DFT results

[ωB97M-V/SMD//B3LYP-D4] TS2 of the aqueous Si(NH2)3-NH2 + H2O reaction assisted by H3PO4 (Si–N cleavage, cluster model of SiN_x), 3 further explicit waters, etchant at 1 mol/L, associative path; at this point: 2 H transfers: Si-N Wiberg bond order (bond to the leaving group) = 0.44, IAO partial charge of the central Si = 1.73 e, charge of the departing N atom in the intrinsic atomic orbital basis = -0.77 e
[ωB97M-V/SMD//B3LYP-D4] TS4 of Si-N bond breaking in Si(NHSiH3)2(NH2)-NHSiH3 (SiN_x cluster model) by H2O with NH3 assistance in water, 3 further explicit waters, etchant at 1 mol/L, associative path; at this point: H transfer: Si-N Wiberg bond order (bond to the leaving group) = 0.39, IAO partial charge of the central Si = 1.71 e, charge of the departing N atom in the intrinsic atomic orbital basis = -0.95 e